We ran r²SCAN on ordered Ge0.9Sn0.1 in I-4 and found that its V/N is 23.9 Å³ per atom.
When ordered Mg0.5Zn0.5Ag2SiS4 in Amm2 is calculated with r²SCAN, the V/N is 21.2 Å³ per atom.
We ran PBE0 on YRhH6 in R-3m (-1% uniaxial strain along [0001]) and found that its theoretical minimum direct energy gap is 3.701 eV.
We ran PBEsol on Zr2Ti2O in P4/mmm (ε_biax = -0.8% in the (110) plane) and found that its density of states N(E) averaged over approximately E_F ± 0.2 eV is 1.114 states/eV per atom, its strain energy E_s is 1.641 meV/atom and its direction-averaged in-plane stress σ_ip (positive for tension) is -1.867 GPa.